First-principles data

r2SCAN meta-GGA run on As1 Ni1 Zn1 (Pnma, No. 62) finished: volume = 14.5 Å³ per atom
r2SCAN meta-GGA run on ZrFe4Si2 (P42/mnm), no spin finished: density = 7.19 g/cm³, cohesive energy = 4.98 eV/atom, states at Fermi level = 1.251 per eV per atom [experiment: ZrFe4Si2 (P42/mnm): density 6.63 g/cm³]
r2SCAN+rVV10 run on YB3O6 (yttrium metaborate) (Cccm, No. 66), (010) face finished: surface energy = 0.40 J/m²
DFT-LDA run on Pt5 Si1 Ti1 (P4/mmm, No. 123) finished: shear modulus = 114 GPa, Young's modulus = 298 GPa
r2SCAN meta-GGA run on Al2 Be1 O6 Si1 (Cmce, No. 64), (130) face finished: surface energy = 1.58 J/m²
r2SCAN meta-GGA run on CaCu2Se2 (P-3m1), (01-12) surface finished: surface energy = 0.37 J/m²
HSE06+D3 run on As1 Sb1 Se3 (P21/c, No. 14) finished: volume = 25.0 Å³ per atom
r2SCAN meta-GGA run on Cu3 Na1 O6 Zr2 (P63/mcm, No. 193), (11-22) face finished: surface energy = 1.05 J/m²
r2SCAN+rVV10 run on Br2 Cl1 Cs1 Hg1 (P4/mmm, No. 123) finished: net moment = 0.00 μB per atom
r2SCAN meta-GGA run on Li1 N4 Ta3 (P-3m1, No. 164), (10-14) face finished: work function = 3.55 eV
r2SCAN meta-GGA run on Cs3 F5 Sn1 (Ibam, No. 72), (010) face finished: semilocal ionisation energy = 4.52 eV, semilocal electron affinity = 2.03 eV
r2SCAN+rVV10 run on Mo2 O14 Ta2 W1 (R-3m, No. 166) finished: volume = 14.9 Å³ per atom